## (110) LiScIrSb surface in F-43m, d_slab = 11.3 Å
HISS results
remark: doubtful: it includes the strain energy of another functional's geometry
γ_surf: 1.2 J/m2

## (110) In2NAs surface in Pmc21, d_slab = 13.5 Å
PBEsol results
γ_surf: 0.5 J/m2

## (010) TaIr2 surface in Cmmm, d_slab = 6.0 Å
PBEsol results
γ_surf: 3.4 J/m2

## Zr2Ti2C3 in C2/m, (001) surface, 15.8 Å film
r2SCAN+rVV10 results
γ_surf: 2.4 J/m2

## (010) Au2SnBi2 surface in P21/m, d_slab = 4.3 Å
r2SCAN results
γ_surf: 0.3 J/m2

## Ag3CuIn in Pnma, (100) surface, 7.0 Å film
PET-OMAD-S (machine-learned potential) results
γ_surf: 1.2 J/m2

## (10-10) Pd6SnSb2 surface in P-62m, d_slab = 19.3 Å
WC results
remark: doubtful: it includes the strain energy of another functional's geometry
γ_surf: 1.2 J/m2

## (0001) 1T-Li2NiO2 surface, d_slab = 14.8 Å
PBEsol+U results
γ_surf: 0.6 J/m2

## AgCu4Al2 in I4/mmm, (100) surface, 4.5 Å film
vdW-DF2 results
remark: doubtful: it includes the strain energy of another functional's geometry
γ_surf: 1.2 J/m2

## (100) SrIn2I4 surface in C2/m, d_slab = 18.2 Å
HSE12 results
remark: doubtful: it includes the strain energy of another functional's geometry
γ_surf: 0.0 J/m2

## NbIr in Pmma, (100) surface, 6.8 Å film
rev-vdW-DF2 results
remark: doubtful: it includes the strain energy of another functional's geometry
γ_surf: 2.7 J/m2

## (0001) ScPd3Au3 surface in R-3, d_slab = 9.3 Å
HSE06 results
remark: doubtful: it includes the strain energy of another functional's geometry
γ_surf: 1.0 J/m2

## Ba2Pd6GaAs in R-3m, (11-20) surface, 9.9 Å film
PET-MAD-S 1.6 (machine-learned potential) results
γ_surf: 1.0 J/m2

## (10-10) Ti3ZnN surface in P63/mmc, d_slab = 19.6 Å
HSE06 results
remark: doubtful: it includes the strain energy of another functional's geometry
γ_surf: 2.2 J/m2

## (010) Cu2ZnSiSSe3 surface in Cm, d_slab = 11.5 Å
PET-OMat-S (machine-learned potential) results
γ_surf: 0.4 J/m2

## W2B3 in Imm2, (100) surface, 12.1 Å film
MS-PBEl results
remark: doubtful: it includes the strain energy of another functional's geometry
γ_surf: 3.4 J/m2

## (101) V8Pt surface in I4/mmm, d_slab = 8.6 Å
HSE06 results
remark: doubtful: it includes the strain energy of another functional's geometry
γ_surf: 2.8 J/m2

## (110) Pt surface in I4/mmm, d_slab = 21.3 Å
r2SCAN results
γ_surf: 1.6 J/m2
experiment: Pt (Fm-3m): mean surface energy 2.28 J/m² (solid at melting point)

## Zr2VCo3 in P63/mmc, (10-10) surface, 8.7 Å film
r2SCAN results
γ_surf: 2.4 J/m2

## (10-10) Mg6PtGa2 surface in P-62m, d_slab = 6.7 Å
r2SCAN results
γ_surf: 0.9 J/m2

## (100) Pd5Ag7 surface in C2/m, d_slab = 12.9 Å
WC results
remark: doubtful: it includes the strain energy of another functional's geometry
γ_surf: 1.5 J/m2

## (11-20) V4SnC2Se surface in P-6m2, d_slab = 6.2 Å
HSE06 results
remark: doubtful: it includes the strain energy of another functional's geometry
γ_surf: 1.9 J/m2

## (010) Sc2CoSiGe surface in C2/m, d_slab = 7.8 Å
HSE06 results
remark: doubtful: it includes the strain energy of another functional's geometry
γ_surf: 2.1 J/m2

## (10-10) TiFeP surface in P-62m, d_slab = 5.1 Å
optB86b-vdW+SOC results
remark: doubtful: it includes the strain energy of another functional's geometry
γ_surf: 2.9 J/m2